Calculated properties

Task: estimate the transition-state theory on ωB97M-V//PBE0-D3(BJ) result for the gas-phase reaction WF4 + SiH4 → WHF3 + SiH3F (remark: not checked against measurements; spin-contaminated; the products need a change of spin; oxidative addition wasn't searched).
Answer: common logarithm of the pseudo-unimolecular rate constant in s⁻¹ at 200 °C with the co-reactant at 100 Pa -3.1, common logarithm of the pseudo-unimolecular rate constant in s⁻¹ at 300 °C with the co-reactant at 100 Pa -2.1 and common logarithm of the pseudo-unimolecular rate constant in s⁻¹ at 400 °C with the co-reactant at 100 Pa -1.3

Q: What does transition-state theory on CCSD(T)//PBE0-D3(BJ) give for the gas-phase reaction TiCl4 + SiH4 → TiHCl3 + SiH3Cl (remark: not checked against measurements)?
A: The common logarithm of the pseudo-unimolecular rate constant in s⁻¹ at 200 °C with the co-reactant at 100 Pa is -10.2, the common logarithm of the pseudo-unimolecular rate constant in s⁻¹ at 300 °C with the co-reactant at 100 Pa is -7.8 and the common logarithm of the pseudo-unimolecular rate constant in s⁻¹ at 400 °C with the co-reactant at 100 Pa is -6.0.

Task: estimate the transition-state theory on ωB97M(2)//ωB97M-V result for the gas-phase reaction MoO2(acac)2 + NH3 → MoO2(NH2)(acac) + Hacac (acac: acetylacetonato) (remark: not checked against measurements; the saddle lies below the separated products; the barrier from the reactants' complex may be much higher).
Answer: common logarithm of the pseudo-unimolecular rate constant in s⁻¹ at 200 °C with the co-reactant at 100 Pa -1.8, common logarithm of the pseudo-unimolecular rate constant in s⁻¹ at 300 °C with the co-reactant at 100 Pa -1.1 and common logarithm of the pseudo-unimolecular rate constant in s⁻¹ at 400 °C with the co-reactant at 100 Pa -0.7

Task: estimate the transition-state theory on CCSD(T)//PBE0-D3(BJ) result for the gas-phase reaction LaEt3 + NH3 → LaEt2(NH2) + C2H6 (remark: not checked against measurements; the reactants first form a complex; the barrier from the reactants' complex may be much higher).
Answer: common logarithm of the pseudo-unimolecular rate constant in s⁻¹ at 200 °C with the co-reactant at 100 Pa 6.0, common logarithm of the pseudo-unimolecular rate constant in s⁻¹ at 300 °C with the co-reactant at 100 Pa 5.5 and common logarithm of the pseudo-unimolecular rate constant in s⁻¹ at 400 °C with the co-reactant at 100 Pa 5.2

Q: What does transition-state theory on ωB97M(2)//PBE0-D3(BJ) give for the gas-phase reaction Al(iBu)3 + H2O → Al(iBu)2(OH) + isobutane (remark: not checked against measurements; the reactants first form a complex; the barrier from the reactants' complex may be much higher)?
A: The common logarithm of the pseudo-unimolecular rate constant in s⁻¹ at 200 °C with the co-reactant at 100 Pa is 3.1, the common logarithm of the pseudo-unimolecular rate constant in s⁻¹ at 300 °C with the co-reactant at 100 Pa is 3.1 and the common logarithm of the pseudo-unimolecular rate constant in s⁻¹ at 400 °C with the co-reactant at 100 Pa is 3.0.

Task: estimate the transition-state theory on ωB97M(2)//PBE0-D3(BJ) result for the gas-phase reaction GeCl4 + H2O → GeCl3(OH) + HCl (remark: not checked against measurements; the barrier from the reactants' complex may be much higher).
Answer: common logarithm of the pseudo-unimolecular rate constant in s⁻¹ at 200 °C with the co-reactant at 100 Pa -7.8, common logarithm of the pseudo-unimolecular rate constant in s⁻¹ at 300 °C with the co-reactant at 100 Pa -5.9 and common logarithm of the pseudo-unimolecular rate constant in s⁻¹ at 400 °C with the co-reactant at 100 Pa -4.5

Task: estimate the transition-state theory on r2SCAN-D4//PBE0-D3(BJ) result for the gas-phase reaction Ni(dmap)2 + H2 → NiH(dmap) + Hdmap (dmap: 1-dimethylamino-2-propoxo) (remark: not checked against measurements; the saddle lies below the separated products; a ground state's spin is unsure; the products need a change of spin; oxidative addition wasn't searched).
Answer: common logarithm of the pseudo-unimolecular rate constant in s⁻¹ at 200 °C with the co-reactant at 100 Pa -9.1, common logarithm of the pseudo-unimolecular rate constant in s⁻¹ at 300 °C with the co-reactant at 100 Pa -6.8 and common logarithm of the pseudo-unimolecular rate constant in s⁻¹ at 400 °C with the co-reactant at 100 Pa -5.2

Q: What does transition-state theory on ωB97M(2)//PBE0-D3(BJ) give for the gas-phase reaction SiH2(NHtBu)2 + H2O → SiH2(NHtBu)(OH) + tBuNH2 (remark: not checked against measurements; the barrier from the reactants' complex may be much higher)?
A: The common logarithm of the pseudo-unimolecular rate constant in s⁻¹ at 200 °C with the co-reactant at 100 Pa is -6.6, the common logarithm of the pseudo-unimolecular rate constant in s⁻¹ at 300 °C with the co-reactant at 100 Pa is -5.1 and the common logarithm of the pseudo-unimolecular rate constant in s⁻¹ at 400 °C with the co-reactant at 100 Pa is -4.0.

Q: What does transition-state theory on PBE0-D3(BJ) give for the gas-phase reaction Bi(NEtMe)3 + H2O → Bi(NEtMe)2(OH) + HNEtMe (remark: not checked against measurements; the barrier from the reactants' complex may be much higher)?
A: The common logarithm of the pseudo-unimolecular rate constant in s⁻¹ at 200 °C with the co-reactant at 100 Pa is 2.5, the common logarithm of the pseudo-unimolecular rate constant in s⁻¹ at 300 °C with the co-reactant at 100 Pa is 2.5 and the common logarithm of the pseudo-unimolecular rate constant in s⁻¹ at 400 °C with the co-reactant at 100 Pa is 2.5.

Q: What does transition-state theory on CCSD(T)//PBE0-D3(BJ) give for the gas-phase reaction Sn(iPr)(NMe2)3 + HF → Sn(iPr)F(NMe2)2 + HNMe2 (remark: not checked against measurements; the reactants first form a complex; the barrier from the reactants' complex may be much higher)?
A: The common logarithm of the pseudo-unimolecular rate constant in s⁻¹ at 400 °C with the co-reactant at 100 Pa is 6.5.

Task: estimate the transition-state theory on PBE0-D3(BJ) result for the gas-phase reaction La(iPrCp)3 + H2O → La(iPrCp)2(OH) + iPrCpH (remark: not checked against measurements; the saddle lies below the separated products; the barrier from the reactants' complex may be much higher).
Answer: common logarithm of the pseudo-unimolecular rate constant in s⁻¹ at 200 °C with the co-reactant at 100 Pa -0.8, common logarithm of the pseudo-unimolecular rate constant in s⁻¹ at 300 °C with the co-reactant at 100 Pa -0.2 and common logarithm of the pseudo-unimolecular rate constant in s⁻¹ at 400 °C with the co-reactant at 100 Pa 0.2

Task: estimate the transition-state theory on r2SCAN-D4//PBE0-D3(BJ) result for the gas-phase reaction BCl3 + HF → BFCl2 + HCl (remark: not checked against measurements; the barrier from the reactants' complex may be much higher).
Answer: common logarithm of the pseudo-unimolecular rate constant in s⁻¹ at 200 °C with the co-reactant at 100 Pa -2.1, common logarithm of the pseudo-unimolecular rate constant in s⁻¹ at 300 °C with the co-reactant at 100 Pa -1.2 and common logarithm of the pseudo-unimolecular rate constant in s⁻¹ at 400 °C with the co-reactant at 100 Pa -0.5

Q: What does transition-state theory on r2SCAN-D4//PBE0-D3(BJ) give for the gas-phase reaction Ir(MeCp)(CO)2 + NH3 → Ir(NH2)(CO)2 + MeCpH (remark: not checked against measurements; the saddle lies below the separated products; the barrier from the reactants' complex may be much higher)?
A: The common logarithm of the pseudo-unimolecular rate constant in s⁻¹ at 200 °C with the co-reactant at 100 Pa is -8.1, the common logarithm of the pseudo-unimolecular rate constant in s⁻¹ at 300 °C with the co-reactant at 100 Pa is -6.4 and the common logarithm of the pseudo-unimolecular rate constant in s⁻¹ at 400 °C with the co-reactant at 100 Pa is -5.1.

Task: estimate the transition-state theory on PBE0-D3(BJ) result for the gas-phase reaction TiI4 + NH3 → TiI3(NH2) + HI (remark: not checked against measurements; the saddle lies below the separated products; the barrier from the reactants' complex may be much higher).
Answer: common logarithm of the pseudo-unimolecular rate constant in s⁻¹ at 200 °C with the co-reactant at 100 Pa -2.5, common logarithm of the pseudo-unimolecular rate constant in s⁻¹ at 300 °C with the co-reactant at 100 Pa -1.4 and common logarithm of the pseudo-unimolecular rate constant in s⁻¹ at 400 °C with the co-reactant at 100 Pa -0.6

Q: What does transition-state theory on ωB97M(2)//PBE0-D3(BJ) give for the gas-phase reaction SiMe3(NMe2) + HF → SiMe2F(NMe2) + CH4 (remark: not checked against measurements; the barrier from the reactants' complex may be much higher)?
A: The common logarithm of the pseudo-unimolecular rate constant in s⁻¹ at 200 °C with the co-reactant at 100 Pa is -12.9, the common logarithm of the pseudo-unimolecular rate constant in s⁻¹ at 300 °C with the co-reactant at 100 Pa is -10.3 and the common logarithm of the pseudo-unimolecular rate constant in s⁻¹ at 400 °C with the co-reactant at 100 Pa is -8.5.

Task: estimate the transition-state theory on CCSD(T)//PBE0-D3(BJ) result for the gas-phase reaction InH3 + H2S → InH2(SH) + H2 (remark: not checked against measurements; the barrier from the reactants' complex may be much higher).
Answer: common logarithm of the pseudo-unimolecular rate constant in s⁻¹ at 200 °C with the co-reactant at 100 Pa -0.7, common logarithm of the pseudo-unimolecular rate constant in s⁻¹ at 300 °C with the co-reactant at 100 Pa 0.1 and common logarithm of the pseudo-unimolecular rate constant in s⁻¹ at 400 °C with the co-reactant at 100 Pa 0.7

Task: estimate the transition-state theory on r2SCAN-D4//PBE0-D3(BJ) result for the gas-phase reaction PdCp(allyl) + H2O → PdCp(OH) + propene (remark: not checked against measurements; the saddle lies below the separated products; a ground state's spin is unsure; the products need a change of spin; the barrier from the reactants' complex may be much higher).
Answer: common logarithm of the pseudo-unimolecular rate constant in s⁻¹ at 200 °C with the co-reactant at 100 Pa -6.3, common logarithm of the pseudo-unimolecular rate constant in s⁻¹ at 300 °C with the co-reactant at 100 Pa -4.7 and common logarithm of the pseudo-unimolecular rate constant in s⁻¹ at 400 °C with the co-reactant at 100 Pa -3.6

Q: What does transition-state theory on r2SCAN-D4//PBE0-D3(BJ) give for the gas-phase reaction Ti(OMe)4 + H2S → Ti(OMe)3(SH) + MeOH (remark: not checked against measurements; the saddle lies below the separated products; the barrier from the reactants' complex may be much higher)?
A: The common logarithm of the pseudo-unimolecular rate constant in s⁻¹ at 200 °C with the co-reactant at 100 Pa is 0.1, the common logarithm of the pseudo-unimolecular rate constant in s⁻¹ at 300 °C with the co-reactant at 100 Pa is 0.5 and the common logarithm of the pseudo-unimolecular rate constant in s⁻¹ at 400 °C with the co-reactant at 100 Pa is 0.8.

Task: estimate the transition-state theory on PBE0-D3(BJ) result for the gas-phase reaction SiHMe(OEt)2 + HF → SiHF(OEt)2 + CH4 (remark: not checked against measurements; the barrier from the reactants' complex may be much higher).
Answer: common logarithm of the pseudo-unimolecular rate constant in s⁻¹ at 200 °C with the co-reactant at 100 Pa -11.9, common logarithm of the pseudo-unimolecular rate constant in s⁻¹ at 300 °C with the co-reactant at 100 Pa -9.5 and common logarithm of the pseudo-unimolecular rate constant in s⁻¹ at 400 °C with the co-reactant at 100 Pa -7.8

Q: What does transition-state theory on PBE0-D3(BJ) give for the gas-phase reaction Te(tBu)2 + HF → Te(tBu)F + isobutane (remark: not checked against measurements; the barrier from the reactants' complex may be much higher)?
A: The common logarithm of the pseudo-unimolecular rate constant in s⁻¹ at 200 °C with the co-reactant at 100 Pa is -17.8, the common logarithm of the pseudo-unimolecular rate constant in s⁻¹ at 300 °C with the co-reactant at 100 Pa is -14.1 and the common logarithm of the pseudo-unimolecular rate constant in s⁻¹ at 400 °C with the co-reactant at 100 Pa is -11.6.

Task: estimate the transition-state theory on PBE0-D3(BJ) result for the gas-phase reaction Se(OEt)2 + H2O → Se(OH)(OEt) + EtOH (remark: not checked against measurements; the barrier from the reactants' complex may be much higher).
Answer: common logarithm of the pseudo-unimolecular rate constant in s⁻¹ at 200 °C with the co-reactant at 100 Pa -10.5, common logarithm of the pseudo-unimolecular rate constant in s⁻¹ at 300 °C with the co-reactant at 100 Pa -8.3 and common logarithm of the pseudo-unimolecular rate constant in s⁻¹ at 400 °C with the co-reactant at 100 Pa -6.7

Q: What does transition-state theory on PBE0-D3(BJ) give for the gas-phase reaction WOCl4 + H2 → W(O)HCl3 + HCl (remark: not checked against measurements)?
A: The common logarithm of the pseudo-unimolecular rate constant in s⁻¹ at 200 °C with the co-reactant at 100 Pa is -11.6, the common logarithm of the pseudo-unimolecular rate constant in s⁻¹ at 300 °C with the co-reactant at 100 Pa is -8.8 and the common logarithm of the pseudo-unimolecular rate constant in s⁻¹ at 400 °C with the co-reactant at 100 Pa is -6.9.

Q: What does transition-state theory on ωB97M(2)//PBE0-D3(BJ) give for the gas-phase reaction SiH3(NEt2) + HF → SiH3F + HNEt2 (remark: not checked against measurements; the barrier from the reactants' complex may be much higher)?
A: The common logarithm of the pseudo-unimolecular rate constant in s⁻¹ at 200 °C with the co-reactant at 100 Pa is 0.9, the common logarithm of the pseudo-unimolecular rate constant in s⁻¹ at 300 °C with the co-reactant at 100 Pa is 1.1 and the common logarithm of the pseudo-unimolecular rate constant in s⁻¹ at 400 °C with the co-reactant at 100 Pa is 1.2.

Q: What does transition-state theory on ωB97M-V//PBE0-D3(BJ) give for the gas-phase reaction Sb(NEt2)3 + H2O → Sb(NEt2)2(OH) + HNEt2 (remark: not checked against measurements; the barrier from the reactants' complex may be much higher)?
A: The common logarithm of the pseudo-unimolecular rate constant in s⁻¹ at 200 °C with the co-reactant at 100 Pa is -0.8, the common logarithm of the pseudo-unimolecular rate constant in s⁻¹ at 300 °C with the co-reactant at 100 Pa is -0.3 and the common logarithm of the pseudo-unimolecular rate constant in s⁻¹ at 400 °C with the co-reactant at 100 Pa is 0.1.